DFT results

[GGA-PBEsol] TaSb2 (C2/m): N(E) within ~0.4 eV of EF = 0.204 states/eV per atom
[PET-OMat-S (machine-learned potential)] Sr3HfSn2S9 (Cmmm): ΔEf = -1.10 eV/atom
[GGA-PBE] CdZnO2 (P3m1), (0001)-plane biaxial strain: -1%: volume = 14.3 Å³ per atom
[GGA-PBE] vanadium(III) oxybromide, ultrathin sheet, +1% uniaxial strain along the shortest lattice vector: N(E) within ~0.2 eV of EF = 0.784 states/eV per atom, spin polarization near the Fermi level = 100 %, maximum local spin moment = 1.892 μ_B, strain energy = 0.475 meV atom⁻¹, σ2D (uniaxial, tensile positive) = 0.940 N/m
[GGA-PBE] Nb8VRu4Sn (I4/mcm): ΔEf = -0.13 eV/atom
[HSE] ScGe2SbS5 (P3m1): calculated VBM–CBM gap = 1.07 eV
[DFT-LDA] Chevrel phase Mo6CaS8: volume = 17.4 Å³ per atom
[r²SCAN] Sc2InN3 (P-3m1), uniaxial strain ε = -2% along [0001] (remark: without LO-TO splitting): maximum zone-center phonon frequency (no LO-TO splitting) = 640 cm-1
[r²SCAN] GaGeInO4 (R3m) (remark: doubtful: the cell is unstable against strain in DFT): elastic tensor component C11 = 160.0 GPa, elastic tensor component C12 = 83.53 GPa, elastic tensor component C13 = 61.34 GPa, elastic tensor component C33 = 80.63 GPa, elastic tensor component C44 = -53.88 GPa
[PET-OMat-S+D3(BJ) (machine-learned potential)] CuPt-ordered GaAlAs2 (R3m), uniaxial strain ε = -1.5% along [0001]: wavenumber of the lowest-lying optical phonon at the Brillouin zone centre (negative if imaginary) = 57.64 cm-1
[Tersoff (force field)] wurtzite zinc(II) oxide, uniaxial strain ε = +2% along [1-100]: wavenumber of the lowest-lying optical phonon at the Brillouin zone centre (negative if imaginary) = 146.9 cm-1
[MACE-MPA-0 (machine-learned potential)] RuPdNi2Ge4 (Pm): arithmetic mean of the Voigt and Reuss shear moduli = 48.48 GPa, Hill-averaged Young's modulus = 129.1 GPa, νH = 0.331, longitudinal wave velocity of the polycrystalline aggregate = 4.728 km/s, vt (polycrystal) = 2.375 km/s, elastic-constant Debye temperature TD = 322.5 K